With Boltzmann transport at a constant relaxation time (r²SCAN's bands fitted to HSE06's, with spin-orbit coupling), we obtain for SiTeS (space group P2_1/c) (temperature: 600, bands: hse06, doping: 19) a thermopower at n = 10¹⁹ cm⁻³ and T = 600 K within the constant scattering time approximation of -465 μV/K, an electron inertial (conductivity) effective mass at 600 K for n = 10¹⁹ cm⁻³ of 0.76 m_e, a N_v*K* (n-type, 10¹⁹ cm⁻³, 600 K) of 3.9, a (S²σ)_max for electron doping (CRTA, τ = 10 fs, T = 600 K) of 34.4 μW/(cm K²), a peak thermoelectric power factor (PF) for electrons along the most favorable axis at 600 K with a constant relaxation time of 10 fs of 51.0 μW/(cm K²) and a peak σS² along the most favorable axis relative to σS² along the least favorable axis at equal n-type doping (600 K) of 6.3.